{"compound": "ScHfZr", "space_group": "Pmmn", "method": "r2SCAN meta-GGA", "magnetic moment [μB/atom]": 0.00}
{"compound": "TbCrB4", "space_group": "Cmmm", "method": "DFT (PBE)", "remark": "4f moments left out", "magnetic moment [μB/atom]": 0.00}
{"compound": "HgNiF5", "space_group": "C2/c", "method": "r2SCAN+U", "magnetic moment [μB/atom]": 0.00}
{"compound": "BaPb2TeO8", "space_group": "C2/m", "method": "r2SCAN meta-GGA", "magnetic moment [μB/atom]": 0.00}